NiThN2 in P4/mmm; PBEsol, harmonic; lowest optical phonon at Γ (negative if imaginary) by PBEsol: -71 cm⁻¹; highest phonon at Γ without the LO shift by PBEsol: 592 cm⁻¹; lowest phonon among the waves that double the cell (negative if imaginary) by PBEsol: -148 cm⁻¹; most imaginary phonon (negative, or 0 if there is none) by PBEsol: -148 cm⁻¹; top of the phonon spectrum by PBEsol: 707 cm⁻¹
CaPt in Pm-3m; PBEsol, harmonic; lowest optical phonon at Γ (negative if imaginary) by PBEsol: 175 cm⁻¹; highest phonon at Γ without the LO shift by PBEsol: 175 cm⁻¹; lowest phonon among the waves that double the cell (negative if imaginary) by PBEsol: 32 cm⁻¹; most imaginary phonon (negative, or 0 if there is none) by PBEsol: 0 cm⁻¹; top of the phonon spectrum by PBEsol: 259 cm⁻¹; mean phonon frequency by PBEsol: 128 cm⁻¹
Sc$_{3}$ZnO in Pm-3m; PBEsol, harmonic; lowest optical phonon at Γ (negative if imaginary) by PBEsol: 143 cm⁻¹; highest phonon at Γ without the LO shift by PBEsol: 516 cm⁻¹; lowest phonon among the waves that double the cell (negative if imaginary) by PBEsol: 18 cm⁻¹; most imaginary phonon (negative, or 0 if there is none) by PBEsol: 0 cm⁻¹; top of the phonon spectrum by PBEsol: 516 cm⁻¹; mean phonon frequency by PBEsol: 243 cm⁻¹